{"compound": "Co₅MgLa₂B₂", "space_group": "P4/mbm, no. 127", "method": "r2SCAN", "ΔHf [eV atom⁻¹]": -0.03}
{"compound": "Ag₅Ge", "space_group": "Cmmm, no. 65", "method": "r2SCAN", "ρλ along the worst axis [×10⁻¹⁶ Ω m²]": 12.3}
{"compound": "Rh3SnB", "space_group": "I4/mcm", "method": "r2SCAN", "ε2^inter(3 eV)": 14, "ε2^inter(5 eV)": 7.6}
{"compound": "WMgEuSrO₆", "space_group": "F-43m, no. 216", "method": "r2SCAN", "E_hull [meV/atom]": 16, "E_coh [eV atom⁻¹]": 6.07, "density [g/cc]": 7.34, "formation energy with SOC [eV atom⁻¹]": -2.991}
{"compound": "WPaBa₂O₆", "space_group": "Fm-3m, no. 225", "method": "r2SCAN", "Curie–Weiss temperature [K]": -364}
{"compound": "CaSb₂H₂F₁₄", "space_group": "P2₁/c, no. 14", "method": "r2SCAN", "E_hull [meV/atom]": 0.0, "E_coh [eV atom⁻¹]": 3.89, "density [g/cc]": 3.41, "formation energy with SOC [eV atom⁻¹]": -2.613}
{"compound": "Sn₃Li₂Br₈", "space_group": "C2/m, no. 12", "method": "r2SCAN+rVV10", "Bader partial charge averaged over Li sites [e]": 0.90, "Bader partial charge averaged over Sn sites [e]": 1.20, "Bader partial charge averaged over Br sites [e]": -0.68}
{"compound": "Ti₂BiSe₆", "space_group": "C2/m, no. 12", "method": "r2SCAN+rVV10", "unscreened plasma energy of the conduction electrons [eV]": 2.12, "minimum unscreened ħω_p over polarizations [eV]": 1.16, "lowest-energy plasmon [eV]": 7.00, "αs (opaque sample) [%]": 60, "visible light transmittance of a 10 nm film [%]": 42, "spectral extent of optical hyperbolicity [eV]": 0.00}
{"compound": "N₂H₁₀In₂B₂P₄O₁₈", "space_group": "P-1, no. 2", "method": "r2SCAN", "r2SCAN band gap without spin-orbit coupling [eV]": 5.11}
{"compound": "Zn₅Pd₂", "space_group": "P4/mbm, no. 127", "method": "r2SCAN", "perceptual lightness L*": 80, "color coordinate a*": 7, "CIELAB b*": 6, "C*ab": 10}
{"compound": "ScTlK₂F₆", "space_group": "R-3, no. 148", "method": "r2SCAN", "EFG Vzz (Sc) [×10²¹ V/m²]": -0.39, "EFG asymmetry parameter η at the Sc site": 0.00, "size of the Sc NMR quadrupolar coupling CQ [MHz]": 2.07, "highest pure quadrupole resonance frequency of scandium [MHz]": 0.444, "EFG Vzz (F) [×10²¹ V/m²]": 2.41, "EFG asymmetry parameter η at the F site": 0.14}
{"compound": "PdRh", "space_group": "P3m1, no. 156", "method": "r2SCAN", "small-sphere absorption in water over the 400–700 nm range [μm²/μm³]": 8.5, "small-sphere absorption in water over the 700–1350 nm range [μm²/μm³]": 1.8}
{"compound": "AlPt₆Ti", "space_group": "P4/mmm, no. 123", "method": "r2SCAN", "density of states at the Fermi energy [per eV per atom]": 0.50}
{"compound": "C₁₂H₁₂BN₈Tl", "space_group": "P-1, no. 2", "method": "r2SCAN+rVV10", "ΔHf [eV atom⁻¹]": -0.09}
{"compound": "Ti₃AsTe₃", "space_group": "P6₃/m, no. 176", "method": "r2SCAN+rVV10", "single-crystal elastic constant C11 [GPa]": 86.9, "single-crystal elastic constant C12 [GPa]": 35.3, "single-crystal elastic constant C13 [GPa]": 29.1, "single-crystal elastic constant C33 [GPa]": 113, "single-crystal elastic constant C44 [GPa]": 48.8}
{"compound": "ThTlSe₂Cl", "space_group": "P2₁/m, no. 11", "method": "r2SCAN+rVV10", "occupation n_4p per Se atom": 4.5, "selenium 4p band centre (filled states only, valence band top at zero) [eV]": -1.50, "occupation n_3p per Cl atom": 5.3, "chlorine 3p band centre (filled states only, valence band top at zero) [eV]": -2.74}